Simulation summary

amorphous InGaZnO4 of low density (4.75 g/cm³), Ga atom (neighbours O at 1.82, 1.82 and 1.88 Å; nearest metal In at 3.14 Å; 1.74 Å from the defect) with the most spin in its sphere at an O vacancy (charge +1; the missing O was bonded to 2 In and 1 Ga; nearest metals Ga at 1.7 Å, In at 2.3 Å, In at 2.3 Å, Ga at 3.3 Å and Zn at 3.3 Å) | DFT-r2SCAN (remark: a learned potential made the glass; this form is never the stable one in HSE06) | l = 0 component of the spin population in the atom's PAW augmentation sphere: 0.100 electrons | p contribution to the atom's net spin in its projector augmented-wave (PAW) sphere: 0.085 electrons | net spin of d character in the atom's projector augmented-wave sphere: 0.005 electrons